Calculated properties

## In0.3125Ga0.6875As/In0.3125Ga0.6875As0.1875P0.8125 heterojunction on In0.25Ga0.75As(001)
HSE06 + SOC results
electron barrier from the first layer into the second: 0.451 eV
hole barrier from the first layer into the second: 0.255 eV
theoretical first layer's gap: 0.809 eV
theoretical second layer's gap: 1.52 eV

## β-Al0.25Ga1.75O3/β-AlGaO3 heterojunction on β-AlGaO3(001)
a dielectric-dependent hybrid + SOC results
electron barrier from the first layer into the second: 0.786 eV
theoretical first layer's gap: 5.45 eV
theoretical second layer's gap: 6.35 eV

## Ca0.5Pb0.5TiO3/NaTa0.25Sb0.75O3 on CaTiO3(001)
a dielectric-dependent hybrid + SOC results
remark: this method failed a lab check: barrier for electrons
electron barrier from the first layer into the second: 0.291 eV

## Ge/Si0.625Ge0.375 heterojunction on Si0.375Ge0.625(001)
HSE06 + SOC results
electron barrier from the first layer into the second: -0.387 eV
hole barrier from the first layer into the second: 0.542 eV
theoretical first layer's gap: 0.695 eV
theoretical second layer's gap: 0.849 eV

## In0.25Ga0.75Sb/AlSb on GaSb(001)
HSE06 + SOC results
electron barrier from the first layer into the second: 0.540 eV
hole barrier from the first layer into the second: 0.516 eV
theoretical first layer's gap: 0.400 eV
theoretical second layer's gap: 1.46 eV

## In0.5625Al0.4375As/In0.3125Ga0.6875Sb on AlAs0.25Sb0.75(110)
HSE06 + SOC results
electron barrier from the first layer into the second: 0.459 eV
theoretical first layer's gap: 0.908 eV

## Si0.09375Ge0.90625/Si0.9375Ge0.0625 heterojunction on Si0.375Ge0.625(001)
HSE06 + SOC results
electron barrier from the first layer into the second: -0.674 eV
hole barrier from the first layer into the second: 0.594 eV
theoretical first layer's gap: 0.802 eV
theoretical second layer's gap: 0.722 eV

## Si0.375Ge0.625/Si0.9375Ge0.0625 on Si(001)
HSE06 + SOC results
electron barrier from the first layer into the second: -0.211 eV
hole barrier from the first layer into the second: 0.591 eV
theoretical first layer's gap: 0.693 eV
theoretical second layer's gap: 1.07 eV

## Al0.25Ga0.75N/In0.1875Ga0.8125N on GaN(10−10)
HSE06 + SOC results
electron barrier from the first layer into the second: -0.728 eV
theoretical first layer's gap: 3.62 eV

## Si0.125Ge0.875/GaP0.3125Sb0.6875 heterojunction on In0.232Ga0.768As(110)
HSE06 + SOC results
remark: this method failed a lab check: barrier for electrons
electron barrier from the first layer into the second: 0.336 eV

## In0.125Ga0.875Sb/In0.0625Al0.9375As0.5625Sb0.4375 heterojunction on GaSb(001)
HSE06 + SOC results
electron barrier from the first layer into the second: 0.227 eV
hole barrier from the first layer into the second: 0.605 eV
theoretical second layer's gap: 1.28 eV

## CdSe0.125Te0.875/Cd0.3125Mg0.6875Se0.5Te0.5 heterojunction on MgTe(110)
HSE06 + SOC results
electron barrier from the first layer into the second: 0.251 eV
hole barrier from the first layer into the second: 0.451 eV
theoretical first layer's gap: 1.17 eV
theoretical second layer's gap: 1.87 eV

## CdSe0.3125Te0.6875/InAs0.4375P0.375Sb0.1875 heterojunction on CdSe0.6875Te0.3125(110)
HSE06 + SOC results
remark: this method failed a lab check: barrier for electrons
electron barrier from the first layer into the second: -0.705 eV

## Si0.09375Ge0.90625/Ge0.875Sn0.125 on Ge(110)
HSE06 + SOC results
electron barrier from the first layer into the second: -0.153 eV
hole barrier from the first layer into the second: -0.331 eV
theoretical first layer's gap: 0.749 eV
theoretical second layer's gap: 0.266 eV

## In0.1875Ga0.8125As0.5625P0.4375/In0.3125Ga0.6875P on GaAs(001)
HSE06 + SOC results
electron barrier from the first layer into the second: 0.204 eV
hole barrier from the first layer into the second: 0.234 eV
theoretical first layer's gap: 1.52 eV
theoretical second layer's gap: 1.96 eV

## AgTaO3/NaTaO3 heterojunction on SrTiO3(001)
a dielectric-dependent hybrid + SOC results
remark: this method failed a lab check: barrier for electrons
electron barrier from the first layer into the second: 0.253 eV